{"compound": "gaseous RuBr2(CO)3", "system": "name: dibromotricarbonylruthenium", "method": "G0W0@ωB97X-D3(BJ)//ωB97X-D3(BJ)", "remark": "not checked against measurements", "binding energy of occupied level 1 (counted from the highest, with levels of like energy grouped) [eV]": 9.4, "binding energy of occupied level 2 (counted from the highest, with levels of like energy grouped) [eV]": 9.4, "binding energy of occupied level 3 (counted from the highest, with levels of like energy grouped) [eV]": 10.1, "binding energy of occupied level 4 (counted from the highest, with levels of like energy grouped) [eV]": 11.2, "binding energy of occupied level 5 (counted from the highest, with levels of like energy grouped) [eV]": 11.4, "binding energy of occupied level 6 (counted from the highest, with levels of like energy grouped) [eV]": 11.9}
{"compound": "monoclinic ZrO2", "space_group": "P21/c", "system": "F on O's site next to Mg on Zr's site, charge -1, on the O site with 3 Zr at 2.05 to 2.16 Å", "method": "r²SCAN", "remark": "such values missed their lab check", "initial-state O 1s binding-energy shift from the perfect crystal (one atom 2.2 Å from the defect's centre, the lower in value of 2 sorts there) [eV]": -0.68, "initial-state O 1s binding-energy shift from the perfect crystal (one atom 2.2 Å from the defect's centre, the higher in value of 2 sorts there) [eV]": -0.60, "initial-state O 1s binding-energy shift from the perfect crystal (one atom 2.3 Å from the defect's centre) [eV]": -0.51, "initial-state O 1s binding-energy shift from the perfect crystal (one atom 2.6 Å from the defect's centre) [eV]": -0.66, "initial-state O 1s binding-energy shift from the perfect crystal (one atom 2.7 Å from the defect's centre) [eV]": -0.59, "initial-state O 1s binding-energy shift from the perfect crystal (one atom 3.2 Å from the defect's centre, the lower in value of 2 sorts there) [eV]": -0.44}
{"compound": "one cadmium adatom on unsupported graphene with a 555–777 reconstructed divacancy", "system": "at its adsorption site", "method": "r²SCAN+rVV10", "Bader charge of Cd [e]": 0.03, "shortest Cd-C distance [Å]": 3.57}
{"compound": "HI* to H* + I* step over Si-terminated NbSi₂(10-12) pre-covered by F at 7.8 per nm²", "system": "surface cell area 1.53 nm²", "method": "rev-vdW-DF2", "remark": "the layer has a lower arrangement that the search missed; the barrier may be too high, as the path starts above the reactants' lowest state; the surface itself rearranges; counts from the reactant's rearranged layer; the top may be too high, as its layer is in a higher form than the reactant's", "I-H distance in the transition state (breaking bond) [Å]": 1.72, "magnitude of the transition state's imaginary frequency (rigid slab) [cm-1]": 305, "net Bader charge on the adsorbate in the transition state [e]": 0.05, "zero-point correction to the forward barrier [eV]": -0.07}
{"compound": "bare GaN(10-10) surface", "system": "band of the antisymmetric C-H stretch of CH3 bonded to N (4 modes per cell) at the reacting site after the step SiMe3(NMe2) → SiMe3* + NMe2*, cell area 1.0 nm²", "method": "GGA-PBEsol", "remark": "not checked against measurements; the product may have lower forms; rough, from few k-points", "infrared intensity (per cell, summed over both in-plane directions) [km/mol]": 330}
{"compound": "tetragonal (P42/nmc) phase of ZrO₂ doped with In on 6.25% of cation sites, with 1.56% of the O sites vacant for charge compensation", "system": "epitaxially strained to the (111) plane of the polar phase at 0% biaxial strain, in its own lowest-energy orientation, single Zr₃₀In₂O₆₃ SQS", "method": "LDA", "remark": "the same calculation in r2SCAN+rVV10 missed its lab check", "energy relative to the polar Pca21 film [meV per formula unit]": -1.0}
{"compound": "amorphous oxide with a metal composition of In:Ga:Zn = 2:3:1", "system": "In atom (bonded to 5 O and 1 H; to 6 O without the defect; 2.03 Å from the defect) at an O vacancy holding two H (charge 0; as two H on metals; the missing O was bonded to 1 In, 2 Ga and 1 Zn; nearest metals Ga at 2.0 Å, Ga at 2.2 Å, In at 2.3 Å, Zn at 2.8 Å and Ga at 3.4 Å)", "method": "r²SCAN", "remark": "not checked against measurements; a learned potential made the glass; with the core hole its sign may differ", "initial-state In 1s binding-energy shift (relative to its element's mean in the defect-free film) [eV]": 0.21, "initial-state In 1s binding-energy shift (relative to the same atom without the defect) [eV]": 0.45}
{"compound": "amorphous oxide with a metal composition of In:Ga:Zn = 3:1:1", "system": "Zn atom (neighbours O at 1.89, 1.93 and 1.96 Å; nearest metal Ga at 3.12 Å), quenched structure 8, no defects", "method": "HSE06 ΔSCF on r²SCAN geometries", "remark": "not checked against measurements; a learned potential made the glass", "core-level Zn 2p binding-energy shift (relative to its element's mean in the defect-free film) [eV]": 0.79}
{"compound": "α-cristobalite SiO₂(101) pre-covered with 4.9 F/nm² and then loaded with 0.6 HF/nm²", "system": "recoil ejection of SiF(OH) from the surface, COM kick to SiF(OH) along the outward normal, 2 Si-O bonds to slab, group's Si at depth 1.47 Å from topmost atom, A_cell = 1.63 nm², T = 0 K", "method": "RPBE on r²SCAN geometries", "remark": "not checked against measurements", "frozen-atom removal energy (to take neutral SiF(OH) far away with every atom frozen) [eV]": 9.50}
{"compound": "NH₃-assisted aqueous-phase reaction GeH(GeH₃)(OH)-GeH₃ + H2O (Ge–Ge cleavage, Ge cluster model)", "system": "3 additional explicit H₂O, etchant at 1 mol L⁻¹, associative reaction path", "method": "ωB97M-V/C-PCM//B3LYP-D4", "remark": "this method missed its lab check", "Gibbs energy of the reactant complex relative to the separated reactants (25 °C) [kJ/mol]": 25.3, "Gibbs energy of the first intermediate relative to the separated reactants (adduct, 25 °C) [kJ/mol]": 59.0, "Gibbs energy of the second transition state relative to the separated reactants (Ge-Ge breaks, 25 °C) [kJ/mol]": 101.2, "Gibbs energy of the second intermediate relative to the separated reactants (with the bond broken and a new group on the center, 25 °C) [kJ/mol]": 86.9, "Gibbs energy of the third transition state relative to the separated reactants (H transfer, 25 °C) [kJ/mol]": 115.7, "Gibbs energy of the product complex relative to the separated reactants (25 °C) [kJ/mol]": 20.0}
{"compound": "nickel monosilicide", "space_group": "Pnma", "system": "MnP-type phase, cell edges b < a < c, uniaxial strain ⊥ (001), laterally clamped", "method": "GGA-PBEsol", "remark": "not checked against measurements; the structure may change to another form before the highest stress; not well converged with the k-mesh, so an early peak may not be real; in r2SCAN an instability sets in before the peak", "ideal strength in uniaxial strain (first peak of the true stress) [GPa]": 32.1, "engineering tensile strain at the peak stress [%]": 34.3}
{"compound": "lone magnesium atom on a free-standing one-layer 1H-WSe₂ membrane with a small pore of two neighbouring missing Se columns", "system": "at its adsorption site", "method": "r²SCAN+rVV10", "remark": "this method missed its lab check", "distance from the sheet's mid-plane [Å]": 2.00}